When the (10-10) surface of Ca3Au2AgIn3 (P-62m) (20.5 Å film) is calculated with PBEsol, the work function φ is 3.22 eV.
When the tetragonal NbPd4(100) surface (I4/m, no. 87) (9.4 Å film) is calculated with LDA, the work function φ is 4.81 eV.
We ran v2-sregTM on the (010) surface of Sr3ZnIn (Cmcm) (10.8 Å film) and found that its work function φ is 2.66 eV.
When the (101) surface of Y5RhPd4 (P4/mmm) (6.8 Å film) is calculated with PBEsol, the work function φ is 3.67 eV.
When a (001) slab of MoCo2 (about 8 Å thick ({0001} on the underlying hexagonal axes), with Ni for the outermost Co) is calculated with vdW-DF2, the work function φ is 5.10 eV.
We ran HSE03 on a (100) slab of Y2HfGa2 (about 14 Å thick (on the ordered crystal's own axes)) and found that its work function φ is 3.23 eV.
We ran r2SCAN on a (100) slab of ScCoC2 (about 12 Å thick) and found that its work function φ is 3.92 eV.
We ran HSE06 on the (11-20) surface of Sr2IrZn (R3m) (6.5 Å film) and found that its work function φ is 2.90 eV.
We ran HISS on the trigonal RuRh(10-10) surface (P-3m1, no. 164) (9.3 Å film) and found that its work function φ is 4.79 eV.
When the tetragonal ScHf2Si2(100) surface (P4/mbm, no. 127) (3.5 Å film) is calculated with r²SCAN+SOC, the work function φ is 3.55 eV.
We ran LDA on the hexagonal Mg4IrPtIn2(11-20) surface (P-6m2, no. 187) (11.5 Å film) and found that its work function φ is 4.09 eV.
We ran PBEsol on the rhombohedral SrAgCu2(11-20) surface (R3m, no. 160) (8.6 Å film) and found that its work function φ is 3.59 eV.
We ran AM05 on the monoclinic AlAsO4(100) surface (P21, no. 4) (13.3 Å film) (remark: doubtful: a missing or small moment may come from starting with too little spin, or none) and found that its work function φ is 7.21 eV.
When the (11-20) surface of ZrNbAlC (P-6m2) (4.8 Å film) is calculated with r²SCAN+rVV10, the work function φ is 3.59 eV.
When the tetragonal TiWN(110) surface (I41md, no. 109) (6.0 Å film) is calculated with r²SCAN+SOC, the work function φ is 3.63 eV.
We ran HSE06 on the tetragonal LuPb2(101) surface (I4/mmm, no. 139) (10.9 Å film) and found that its work function φ is 3.74 eV.
When the hexagonal Zr3Ti3GeSi2(10-10) surface (P-62m, no. 189) (12.2 Å film) is calculated with MGGAC, the work function φ is 3.73 eV.
We ran HSE06 on the trigonal Cu3Al(11-20) surface (P3m1, no. 156) (5.3 Å film) and found that its work function φ is 4.13 eV.
When the trigonal Ti3Cu4Al2(11-20) surface (P-3m1, no. 164) (6.4 Å film) is calculated with HSE06, the work function φ is 4.20 eV.
When the orthorhombic Sr2Ga3(001) surface (Cmcm, no. 63) (4.3 Å film) is calculated with HSE06 (remark: doubtful), the work function φ is 2.59 eV.
When the (001) surface of AuHf (P4/nmm) (12.5 Å film) is calculated with LDA, the work function φ is 3.60 eV.
When the tetragonal HfZrBi(110) surface (I4mm, no. 107) (5.3 Å film) is calculated with PBEsol, the work function φ is 3.96 eV.
We ran r²SCAN+rVV10 on the monoclinic SrCuMnTe3(010) surface (P21/m, no. 11) (8.3 Å film) and found that its work function φ is 4.59 eV.
When the (110) surface of WCrB2 (I41md) (6.4 Å film) is calculated with PBEsol, the work function φ is 4.93 eV.
We ran r2SCAN on the monoclinic AuCuF6(010) surface (P21/c, no. 14) (13.8 Å film) and found that its work function φ is 8.66 eV.
We ran HSE06 on the tetragonal Co3Al2Si(110) surface (P4/mmm, no. 123) (5.9 Å film) (remark: doubtful: the result may owe much to the strain of another method's geometry) and found that its work function φ is 4.49 eV.
We ran HSEsol on the (100) surface of Ba2Au2Sn (Immm) (7.1 Å film) and found that its work function φ is 2.74 eV.
When a (001) slab of LaAuIn (about 12 Å thick (on the ordered crystal's own axes), with Sr for the outermost La) is calculated with r2SCAN, the work function φ is 2.71 eV.
We ran r2SCAN on the monoclinic GeSiC(010) surface (Cm, no. 8) (6.6 Å film) and found that its work function φ is 4.65 eV.
When the rhombohedral W4Mo3(11-20) surface (R3m, no. 160) (8.9 Å film) is calculated with HSE06, the work function φ is 4.84 eV.
When the trigonal Pt3Pd2Zn4(11-20) surface (P-3m1, no. 164) (6.4 Å film) is calculated with HSE06, the work function φ is 4.89 eV.
We ran BEEF-vdW on the trigonal AgCu4Al3(11-20) surface (P3m1, no. 156) (4.1 Å film) and found that its work function φ is 4.57 eV.